Al_Ga point defect close to the interface of amorphous HfO₂ on amorphous InGaZnO₄, 2.9 angstroms inside the InGaZnO₄ (amorphous) from interface 1
functional: HSE
remark: one site in one model; shallow levels aren't counted
stable charge with the Fermi level at the VBM of amorphous InGaZnO4: 2 e
stable charge with the Fermi level at the CBM of amorphous InGaZnO4: 0.00 e

N on O's site near the interface of amorphous Al2O3 on amorphous InGaZnO4, 1.8 Å into the amorphous InGaZnO4 from interface 2, at a site bonded to 2 In + 2 Zn
functional: r²SCAN
remark: one site in one model; shallow levels aren't counted; includes a wider rearrangement of the stack; a more oxidized form may be more stable
stable charge with the Fermi level at the VBM of amorphous InGaZnO4: 5 e
stable charge with the Fermi level at the CBM of amorphous InGaZnO4: -1 e

O vacancy with 2 N in place of 2 O beside it near the interface of amorphous SiO₂ on amorphous InGaZnO₄, 2.2 angstroms inside the InGaZnO₄ (amorphous) from interface 1
functional: r²SCAN
remark: one site in one model; shallow levels aren't counted
stable charge with the Fermi level at the VBM of amorphous InGaZnO4: 2 e
stable charge with the Fermi level at the CBM of amorphous InGaZnO4: 0.00 e